Calculated properties

crystal & space group & theory & atomic volume [Å³/atom] \\
\hline
Y2ScInN4 & P4mm & PET-OMat-S (machine-learned potential) & 13.6 \\
InGaPAs & R3m & DFT (PBE) & 25.1 \\
Ti$_{2}$Mo$_{5}$ & C2/m & DFT (PBEsol) & 15.3 \\
ordered GaAs$_{0.75}$P$_{0.25}$ & P$\bar{4}$3m & DFT (PBE) & 23.0 \\